First-principles data

Crystal; Space group; Case; Method; Remark; Result
orthorhombic YS (yttrium monosulphide); Immm; -; DFT (PBEsol); -; near-Fermi-level density of states (DOS, window half-width ≈ 0.4 eV) 0.446 states/eV per atom
trigonal LiCuClBr; P3m1; (11-20)-oriented surface, film 11.6 angstroms in thickness; r2SCAN+D3(BJ); doubtful: it includes the strain energy of another functional's geometry; surface energy γ 0.19 J/m2
rhombohedral Nb2CN; R-3m; -; r2SCAN meta-GGA; -; "length of lattice vector a 3.150 Å; unit-cell edge length c 15.47 Å"
MgBeO2; P3m1; (11-20) surface, 10.5 Å film; HSE06@PBE; -; calculated bandgap energy 5.03 eV
Al4PSbAs2; Cm; -; PBE+D3; -; cell volume per atom 23.9 Å³ per atom
rhombohedral LaI3 (lanthanum(III) iodide); R-3; 2D sheet, 1L; PBE+D4; -; valence band maximum below the vacuum level 6.82 eV
tetragonal SnSiO4; I41/amd; (110)-oriented surface, film 7.0 angstroms in thickness; rigid-ion Morse (force field); -; surface energy γ 2.15 J/m2
monoclinic W3Mo2Si10; C2/m; (001)-oriented surface, film 14.8 angstroms in thickness; DFT (PBE); doubtful: it includes the strain energy of another functional's geometry; surface energy γ 2.16 J/m2